{"formula": "C12H18Cl4N2", "sg": "P-1, no. 2", "xc": "r2SCAN+rVV10", "C 2p electron count per atom (filled states)": 2.9, "C 2p-band center vs. VBM (occupied states) [eV]": -5.09, "H 1s electron count per atom (filled states)": 0.7, "H 1s-band center vs. VBM (occupied states) [eV]": -5.81, "N 2p electron count per atom (filled states)": 3.6, "N 2p-band center vs. VBM (occupied states) [eV]": -6.04}